Computed values

## cubic Cu (copper) (space group No. 225), pair of substitutional cobalt atoms on the Cu sublattice, supercell size: 108 sites
r2SCAN results
remark: this method missed its lab check on indium's pairs in Cu and Ag; a lower filling of the d orbitals may be missing
binding energy (of the most stable configuration found, positive if they attract): 0.027 eV